Crystal  Case  Method  Remark  Reaction Gibbs energy at 25 °C and 1 bar partial pressure of each gas [eV]  Reaction Gibbs energy at 400 °C and 1 bar partial pressure of each gas [eV]  Reaction Gibbs energy at 900 °C and 1 bar partial pressure of each gas [eV]
organosilicate glass (SiCOH) with two methyl groups to three Si (modelled as Si27C18O45H54)  reaction Si-O + HCl → Si-Cl + H-O of one molecule with one Si-O bond, at one 1.62 Å bond picked as typical, with the attacked Si bonded to 4 O, and the leaving O to 2 Si at an angle of 145° to the bond  r2SCAN+rVV10  this method missed its lab check on reaction energies; the glass is a bond-switching model  1.08  1.64  2.35